Computed values

Compound & Symmetry & Case & observed & Method & Remark & Result \\
\hline
1T-VTe$_{2}$ & No. 164 & 2D sheet, 1-layer-thick film & - & PBE+D3(BJ) & - & energy of cleavage 0.63 J/m² \\
PdPtSi$_{2}$ & No. 26 & neutral Pt vacancy (V$_{\mathrm{Pt}}$), -2% biaxial epitaxial strain on (001) (ordered-phase indexing), 32-atom simulation cell & - & DFT-PBE & - & average outward relaxation of the first-neighbor shell around the defect -0.111 Å; largest displacement of a host atom 0.256 Å \\
Al7InP2As2Sb4 & Cm & - & - & PBE+D3 & - & directionally averaged hole effective mass (harmonic mean) 0.246 m_0; excess enthalpy over a mechanical mixture of Pm In$_{4}$PAsSb$_{2}$ and Pm Al$_{4}$PAsSb$_{2}$ 11.93 meV/atom \\
ordered Si$_{2.5}$Ge$_{0.5}$N$_{4}$ & No. 6 & neutral Ge-on-Si antisite defect (Ge$_{\mathrm{Si}}$) (site 2 of 5), 42-atom supercell, referenced to the pure elements & - & DFT-PBE & - & ΔE$_{f}$ 2.63 eV \\
TiW2 & C2/m & - & - & DFT-PBE & - & formation energy from the elements -0.07 eV/atom \\
TiV$_{2}$Hf$_{2}$N$_{5}$ & No. 71 & - & - & LAK & - & electronic DOS in a window of about ±0.4 eV centered on the Fermi energy 0.575 states/eV per atom \\
Pb$_{3}$BrI$_{5}$ & No. 156 & Te dopant on an I site (Te$_{\mathrm{I}}$) (site 1 of 5), site fraction 1/20 & - & revTPSS & - & cell spin magnetic moment 1 μB; largest local spin magnetic moment μ$_{spin}$ 0.265 μB \\
AgSbBr$_{4}$ & No. 10 & 2D sheet, layer count 3 & - & PBE0@PBE & - & computed E$_{gap}$ 3.38 eV \\
ordered GeS$_{0.5}$Se$_{0.5}$ & - & neutral S-on-Se antisite defect (S$_{\mathrm{Se}}$) in a sheet, 32 atoms per supercell & - & SCAN & - & electron affinity χ 3.33 eV \\
ordered Sn$_{0.25}$Si$_{0.75}$ & No. 166 & neutral Si vacancy (V$_{\mathrm{Si}}$) (next to 3 Si and 1 Sn), 32 atoms per supercell & - & DFT (r2SCAN) & doubtful: a label or description may not fit the structure that was computed & average outward relaxation of the first-neighbor shell around the defect -0.521 Å; largest displacement of a host atom 2.301 Å \\
3C-Ag & - & substitutional Pt impurity (Pt$_{\mathrm{Ag}}$), site fraction 1/27 & - & PW91 & doubtful: it includes the strain energy of another functional's geometry & substitutional energy -0.21 eV \\
Ag$_{2}$Sc(001) slab & No. 139 & 13.5 Å thick & - & DFT-PBE & - & electronic DOS in a window of about ±0.2 eV centered on the Fermi energy 0.792 states/eV per atom \\
Fe$_{2}$O$_{3}$ & No. 167 & - & Fe2O3 (α, R-3c): ordered moment = 4.9 μB (for Fe, 4.2 K) & vdW-DF-C09 & - & electronic DOS in a window of about ±0.2 eV centered on the Fermi energy 0.795 states/eV per atom; DOS spin polarization near E$_{F}$ -98.86 %; largest local spin magnetic moment μ$_{spin}$ 0.932 μB \\
HfNi4As2 & P42/mnm & (001) surface, 9.4 Å film & - & r²SCAN+rVV10 & - & E$_{vac}$ − E$_{F}$ 4.64 eV \\
rutile MoO$_{2}$(001) slab & - & 5.4 Å thick & MoO2 (P21/c): work function = 5.9 eV (photoemission spectroscopy) & r²SCAN+rVV10 & - & E$_{vac}$ − E$_{F}$ 4.41 eV \\
BN & No. 187 & 2D sheet, layer count 4 & - & DFT-PBEsol & doubtful & E$_{vac}$ − E$_{VBM}$ 6.01 eV \\
PdNi$_{3}$Fe$_{4}$B$_{8}$ & No. 8 & - & - & DFT-PBE & doubtful & electronic DOS in a window of about ±0.4 eV centered on the Fermi energy 0.464 states/eV per atom \\
zinc-blende BP & F-43m & (110) surface, 8.0 Å film & - & DFT (LDA) & - & electron affinity χ 5.35 eV \\
Ni$_{2}$Pt$_{2}$Co$_{3}$Mn & No. 12 & - & - & DFT-PBEsol & - & formation energy from the elements -0.06 eV/atom \\
Au & - & (110) film, about 13 Å thick, with Pd for the outermost Au & - & DFT-PBEsol & - & E$_{vac}$ − E$_{F}$ 4.72 eV \\
wurtzite GaAs(10$\bar{1}$0) slab & - & 10.4 Å thick & GaAs (F-43m): electron affinity = 4.07 eV (300 K) & PBE0@PBE & - & electron affinity χ 3.33 eV \\
InSbSe3 & R3m & sheet, 1 layer & - & rVV10 & doubtful & electron affinity χ 5.32 eV \\
3R-NbS$_{2}$ & - & - & NbS2 (phase not stated): formation enthalpy = -356 kJ/mol (298.15 K) & PET-OMAD-S (machine-learned potential) & doubtful: it includes the strain energy of another functional's geometry & formation energy from the elements -1.12 eV/atom \\
ordered In$_{0.5}$Al$_{0.5}$As$_{0.5}$Sb$_{0.5}$ & No. 160 & Ge dopant on an As site (Ge$_{\mathrm{As}}$), site fraction 1/7 & - & DFT-PBE & doubtful: it includes the strain energy of another functional's geometry & substitutional energy 0.71 eV \\
α-SnO & P4/nmm & sheet, 4 layers & SnO (P4/nmm): ionisation energy = 4.65 eV (film, p-type, measured in air, photoelectron spectroscopy in air) & PBE+rVV10L & - & E$_{vac}$ − E$_{VBM}$ 4.28 eV \\
Ti$_{2}$Zr(11$\bar{2}$0) slab & No. 187 & 9.4 Å thick & - & SevenNet-l3i5 (machine-learned potential) & - & surface energy 1.14 J/m² \\
α-quartz SiO$_{2}$(0001) slab & No. 152 & 5.5 Å thick & SiO2 (phase not stated): electron affinity = 0.9 eV & DFT-PBEsol & - & electron affinity χ 4.91 eV \\
InSc$_{2}$N$_{3}$ & No. 164 & O dopant on a N site (O$_{\mathrm{N}}$) (site 4 of 4), with 16.7% oxygen & - & DFT-PBEsol & - & computed largest energy gap near the Fermi level 0.588 eV; computed HOMO-LUMO energy gap ΔE$_{HL}$ 0.000 eV \\
PdSe$_{2}$ & No. 61 & neutral Se vacancy (V$_{\mathrm{Se}}$), Se-rich environment, 24 atoms per supercell & - & r²SCAN+rVV10 & - & ΔE$_{f}$ 1.20 eV \\
ordered W$_{0.5}$Mo$_{0.5}$SSe & No. 8 & - & - & GLLB-SC & - & directionally averaged hole effective mass (harmonic mean) 0.803 m_0 \\
K2SbNbO6 & Pmm2 & Ba substituting for K, 1 in 8 & - & PET-OMAD-S (machine-learned potential) & - & substitutional energy -2.63 eV \\
Zr$_{2}$HfCN$_{2}$(010) slab & No. 71 & 6.9 Å thick & - & DFT-PBE & - & E$_{vac}$ − E$_{F}$ 2.59 eV \\